When Fe₆NO (R3̄) is calculated with DFT-r2SCAN, the cell volume per atom is 11 Å³ per atom.

Experiment gives unstrained FeSi2 (orthorhombic β, Cmce) a band gap of 0.85 eV (298 K, direct). When orthorhombic iron disilicide ((100) plane strained biaxially by -3%) is calculated with DFT-HSE06, the calculated VBM–CBM gap is 1.7 eV.

We ran DFT-PBEsol on Hf₂TaSi₂Ge (Cmmm) and found that its cell volume per atom is 17 Å³ per atom.

We ran DFT-PBEsol on MnIr7 (I4/mmm) and found that its density ρ is 21.07 g/cm^3, its average nearest-neighbor distance is 2.690 Å, its lattice parameter a is 5.380 Å, its length of lattice vector c is 7.624 Å and its ⟨d⟩ from the Ir site to its 12 NNs is 2.692 Å.